hydroxylated (-111) surface of monoclinic HfO2 with 2.3 terminal and 2.3 bridging OH groups per nm², surface Hf atom (bonded to 6 O, and to O of the adsorbate; 2.0 Å below the adsorbate-free surface's top heavy atom) beside intact adsorbed acetone, coverage 0.76 per nm²; HSE06 ΔSCF on r2SCAN+rVV10 geometries (remark: its lab check passed, but had no case like this; a bond of the surface opens; less sure for a transition metal in a compound); Hf 4f7/2 BE shift from the substrate signal: -0.01 eV
LuSi (Cmcm), vacant silicon site; RPBE + defect scattering theory (remark: not checked against measurements); orientationally averaged specific residual resistivity (dilute limit): 59.7 μΩ cm per at.%
surface-bound CH3NCH2 on (10-11)-oriented hexagonal MoSi2 with silicon termination; RPBE//rev-vdW-DF2 (remark: the same calculation in rev-vdW-DF2 missed its lab check on binding energies); ΔG_ads (harmonic approximation, 200 °C, 10 Pa): 0.49 eV; ΔG_ads (harmonic approximation, 300 °C, 10 Pa): 0.77 eV; ΔG_ads (harmonic approximation, 400 °C, 10 Pa): 1.05 eV
AlN(0001) with 3/4 ML NH2 and 1/4 ML NH3 on the top-layer Al atoms, reaction N-H* + Hf(OtBu)4 → N-Hf(OtBu)3* + tBuOH (Hf(OtBu)4 = tetrakis(tert-butoxo)hafnium), 1.00 nm² cell, gas at 10 Pa; transition-state theory on ωB97M-V//r2SCAN+rVV10 (remark: r2SCAN+rVV10 missed its lab check on sticking probabilities; crowded by its periodic images; the polar slab has an unscreened field); Ea(from adsorbed state, 250 °C) in the Arrhenius rate law: 0.97 eV; log10 k_fwd (k_fwd in s⁻¹, adsorbed reactant) at 250 °C: -1.2; common logarithm of the rate coefficient for the reverse process (per second) at 250 °C: 12.7; log10 of the reactive uptake coefficient at 250 °C: -9.2
[Mg(C2H4NO2)(H2O)4]+ in water, octahedral, singlet, ligand bound by 1 amine N and 1 carboxyl O; ligand, in any protonation state: glycinate; B3LYP-D4/C-PCM with no outer waters; Mg–O(carboxyl) bond length: 2.036 Å; r(Mg–N_amine): 2.181 Å; distance from Mg to the nearest coordinated water oxygen: 2.090 Å; longest Mg–OH2 bond length: 2.108 Å
surface reaction CH2CH(a) → CH2(a) + CH(a) over Ni-terminated Ni2Si(100) (δ phase, axes b < a < c); harmonic transition-state theory on r2SCAN+rVV10//rev-vdW-DF2 (remark: the same calculation in rev-vdW-DF2 missed its lab check on barriers); log10 of the forward rate constant in s⁻¹ at 200 °C: 0.3; log10 of the forward rate constant in s⁻¹ at 300 °C: 2.5; log10 of the forward rate constant in s⁻¹ at 400 °C: 4.1; lg(k_rev/s⁻¹) at 300 °C, site-normalised, unit coverages: 8.6
MoO2Cl2 adsorbate on a substrate-free MoS2 monolayer, coverage 0.72 per nm², intact; HSE06-D3//r2SCAN+rVV10 (remark: not checked against measurements); adsorption energy, defined as E(adsorbate/surface) − E(surface) − E(free adsorbate): -0.72 eV
hydrogen interstitial defect in amorphous In-Ga-Zn oxide of metal composition In:Ga:Zn = 1:1:2, charge +1, as a hydroxyl whose O is bonded to Zn at 1.90 Å, Zn at 2.07 Å, In at 2.34 Å, with the next O 1.57 Å from H; r²SCAN (remark: a learned potential made the glass; this method's wavenumbers just missed their lab check); harmonic O–H stretch wavenumber: 2767 cm⁻¹; O–H distance: 1.013 Å; Bader charge of H: 0.63 e
amorphous SiO2 film surface with an areal OH density of 4.1/nm², reaction O-H* + HfI4 → O-HfI3* + HI, 1.45 nm² cell; optB88-vdW//r2SCAN+rVV10 (remark: r2SCAN+rVV10 missed its lab check on barriers; one patch of a glass that a learned potential made; the slab has a lower form); apparent activation energy relative to the separated reactants: -0.86 eV
interfacial Ta in the Mo(110)/N-TaN(0001) coincidence interface (N-terminated TaN, WC structure type), one solute atom per 1.05 nm², matched at 15:14 surface cells, rotated by 0.4°, TaN strained by 1.4% and -0.7%; r²SCAN (remark: this method missed its lab check; an idealized interface, with no sites tried inside the TaN; the fracture surfaces are metastable); free-surface minus interface segregation energy per solute atom (Rice-Wang, negative = embrittling), with the solute on the Mo fracture surface: 0.54 eV; change in the Griffith work of interfacial separation due to the solute (solute on the Mo fracture surface): 0.08 J m-2
amorphous 5:1:6 indium-gallium-zinc oxide, O atom (bonded to 1 In and 3 Zn; 3.10 Å from the defect) at an O vacancy holding two H (charge +2; as one H on metal and a hydroxyl; the missing O was bonded to 2 In and 1 Ga; nearest metals Ga at 1.7 Å, In at 2.1 Å, Zn at 3.2 Å, In at 3.3 Å and Zn at 3.4 Å); r²SCAN (remark: such values missed their lab check; a learned potential made the glass); ¹⁷O C_Q: 3.83 MHz; EFG asymmetry parameter η: 0.56
gaseous WH4, name: tungsten tetrahydride; ωB97M-V//ωB97X-D3(BJ); ground-state 2S + 1 value: 3